α-cristobalite SiO2(101) with 4.9 single silanols per nm², reaction O-H* + Fe(iPr-amd)2 → O-Fe(iPr-amd)* + HiPr-amd (first ligand exchange; iPr-amd = N,N'-diisopropylacetamidinato), 1.63 nm² cell
functional: rev-vdW-DF2//r²SCAN+rVV10
remark: not checked against measurements
E_ads before reaction (negative = bound): -1.04 eV
reaction energy from separated reactants to separated products: -0.34 eV
energy change from the separated reactants to the separated products, at the energetically preferred site found: -0.49 eV
energy of reaction from isolated reactants to adsorbed products, before any product desorbs: -1.79 eV
ΔE_des of the gaseous product: 1.45 eV